* bare Co(0001), ordered monolayer of the alcohol C4H10O (R-OH → RO* + ½ H2, R = butyl), 3.81 molecules per nm², 1 per cell: rev-vdW-DF2 (remark: not checked against measurements; uncertain by about 0.2 μB) Δμ_spin of the ferromagnetic slab (coated − uncoated) 0.1 μB per molecule